Computed values

Task: estimate the DFT-PBEsol result for TlSe-type TlInS₂ (+4.5% shear deformation between [001] and [100]) (remark: without LO-TO splitting).
Answer: highest zone-center phonon 331 cm-1

Task: estimate the MACE-MPA-0 (machine-learned potential) result for InAlPSb [P4̄m2] (remark: without LO-TO splitting).
Answer: highest zone-center phonon 349 cm-1

Q: What does PET-OMat-S (machine-learned potential) give for Eu₂STe [R3̄m]?
A: The lowest optical phonon at the zone centre (negative if imaginary) is 76.18 cm⁻¹.

Task: estimate the PBEsol+U result for rocksalt NdS ([001] axis strained uniaxially by +1.2%).
Answer: density of states within about 0.2 eV of the Fermi level 0.523 states/eV per atom, mean Fermi velocity 6.934 10⁵ m/s, spin polarisation near the Fermi level 25.77 %, largest spin moment on one atom 2.946 μB, energy relative to the unstrained cell 2.115 meV/atom and uniaxial stress, positive in tension 2.534 GPa

Task: estimate the DFT-PBEsol result for BaPbAsI [Pmm2] (remark: without LO-TO splitting).
Answer: highest zone-center phonon 166 cm-1

Q: What does DFT-PBE give for Cu₂InAlS₄ [I4̄]?
A: The volume is 20.3 Å³/atom.

Task: estimate the HSE06@PBE result for Li₂NbBiO₆ [R3].
Answer: calculated band gap 2.90 eV

Task: estimate the DFT-PBE result for ScPb₂NbO₆ [P4/mmm].
Answer: volume 13.8 Å³/atom

Q: What does PET-OMat-S (machine-learned potential) give for In₄N₃P [P3m1]?
A: The volume is 18.4 Å³/atom.

Task: estimate the GW (G0W0 from PBE) result for Sc3C2I [P-3m1].
Answer: calculated smallest direct gap 1.134 eV

Q: What does DFT-PBEsol give for GaAl₇ [Cmmm] ([010] axis strained uniaxially by -2%)?
A: The density of states within about 0.2 eV of the Fermi level is 0.414 states/eV per atom.

Task: estimate the DFT-PBE result for Ba₂BiTaO₆ [P4/mmm] (at the lattice parameters of Sr₂BiTaO₆).
Answer: mean distance to the nearest neighbour 2.248 Å and mean distance from the Ba site to its 12 nearest neighbours 3.027 Å

Task: estimate the DFT-PBE result for CaGa [Cmcm] (on the lattice of CaSi).
Answer: calculated band gap 0.00 eV

Task: estimate the optB88-vdW result for GePb₆C₇ [R3m].
Answer: formation energy 1.24 eV/atom

Task: estimate the vdW-DF-cx result for AuAlNCl [R3m].
Answer: density of states within about 0.2 eV of the Fermi level 0.531 states/eV per atom and mean Fermi velocity 2.225 10⁵ m/s

Task: estimate the DFT-PBE result for PdCuIn [P3m1] (at the lattice parameters of AgCuIn).
Answer: density of states within about 0.2 eV of the Fermi level 0.403 states/eV per atom and mean Fermi velocity 7.896 10⁵ m/s